Simulation summary

yavapaiite-type BaZrP$_{2}$O$_{8}$ by MACE-MPA-0+D3(BJ) (machine-learned potential) → enthalpy of formation -3.04 eV/atom
Mg$_{2}$TiGeSe$_{6}$ [R3] by DFT-PBEsol → enthalpy of formation -0.80 eV/atom
InGa$_{2}$NAs$_{2}$ [Imm2] by DFT (r2SCAN) → enthalpy of formation -0.20 eV/atom
HgGa$_{4}$P$_{4}$Se [R3m] by DFT (r2SCAN) → enthalpy of formation -0.45 eV/atom